crystal, space group, functional, remark, energy of formation [eV/atom], measured
Pt2PdMn3, No. 156, r2SCAN meta-GGA, not the ground state, -0.25, -
Mg3ZnHf4Co6, Pm, PET-OMat-S (machine-learned potential), -, -0.11, -
Zr4N3, No. 166, PET-MAD-S 1.6 (machine-learned potential), -, -1.69, -
Pt5InGe, No. 123, r2SCAN meta-GGA, -, -0.45, -
V6WSi, No. 200, BEEF-vdW, -, -0.20, -
Hf2TaFe4Ge4, No. 71, MACE-MPA-0 (machine-learned potential), -, -0.36, -
Si3N, No. 65, HSE06 hybrid DFT, doubtful: it includes the strain energy of another functional's geometry, 0.56, -
BaSrSnO4, No. 36, DFT-LDA, doubtful: it includes the strain energy of another functional's geometry, -2.71, -
Hg6SSe2Te3, Pmm2, DFT-LDA, doubtful: it includes the strain energy of another functional's geometry, -0.18, -
Ag3VSe4, No. 46, SevenNet-l3i5 (machine-learned potential), -, -0.20, -
ordered CdSi0.5Ge0.5P1.5As0.5, No. 1, HSE06 hybrid DFT, -, -0.20, -
Ag2Cu4Pd3Sn3, No. 156, PET-OMat-S (machine-learned potential), -, -0.16, -
ordered CrS1.5Se0.5, No. 156, r2SCAN+D3(BJ), -, -0.63, -
Zr4SiN5, R-3m, DFT (PBEsol), -, -1.50, -
barium azide (BaN6), No. 11, PBEsol+D3, -, -0.47, "formation enthalpy = -22.3 kJ/mol (monoclinic, 298 K)"
CCl3F3Si, C2/m, DFT-LDA, doubtful: it includes the strain energy of another functional's geometry, -1.57, -